Simulation summary

With HISS, we obtain for a Si dangling bond (back-bonded to two Ge and one O) near the HfO2/SiO2/Si0.75Ge0.25(001) interface with Si0.75Ge0.25 strained to Si (0.4 Å into the Si0.75Ge0.25 from interface 4, the lower (001) face of Si0.75Ge0.25 against SiO2, total charge 0, reaction: Si-H + NH3 → Si-NH2 + H2) (remark: one path at one site in one model; the molecule starts bonded to another atom; not checked against measurements) an energy of the reaction's starting structure, taking the isolated uncharged passivated site plus NH3 in vacuum as zero of -1.43 eV. Calculations on a Si dangling bond (backed by three N) near the interface of Si3N4 on the polar faces of GaN (5.1 Å into the amorphous Si3N4 from interface 2, the N face, (000-1), of GaN against Si3N4, total charge 0, reaction: among the atoms of Si-H + NH3, a step that breaks Si-H, Si-H and N-H and forms Si-H, Si-H and H-N) with r2SCAN meta-GGA (remark: one path at one site in one model; not checked against measurements) yield an energy of the reaction's starting structure, taking the isolated uncharged passivated site plus NH3 in vacuum as zero of 0.55 eV and an EFS relative to isolated neutral passivated site + NH3(g) of 0.55 eV.